{"compound": "ScHf3Al8", "space_group": "Cm", "system": "Tl substituting for Al (site 2 of 4), 1 in 24", "method": "SevenNet-0 (machine-learned potential)", "substitution energy [eV]": 1.8}
{"compound": "Sc2S3", "space_group": "Fddd", "system": "Se_S defect (site 2 of 2), 1 in 24", "method": "AM05", "remark": "doubtful: it includes the strain energy of another functional's geometry", "substitution energy [eV]": 0.3}